Simulation summary

formula; method; remark; BDE at 0 K [eV]
gas-phase dissociation AlMe(NMe2) → Al(NMe2) + CH3; r²SCAN-D4//ωB97X-D3(BJ); not checked against measurements; 1.77